## alpha-Al₂O₃, chlorine at the oxygen position complexed with nitrogen at the oxygen position (ClO–NO), charge +1, spin 1/2, about C1 symmetry, nucleus: O with 4 Al at 1.87 to 1.97 Å, 2.81 Å from the atom with the most spin
DFT-HSE06 results
isotropic ¹⁷O HFCC: -4.38 MHz
anisotropic ¹⁷O hyperfine coupling constant b (A∥ = a + 2b): -2.70 MHz
¹⁷O NQCC: 2.43 MHz
asymmetry parameter η: 0.62
spin density integrated over the atom's Voronoi cell: 0.014 electrons
net s-electron spin within the atom's projector augmented-wave sphere: 0.001 electrons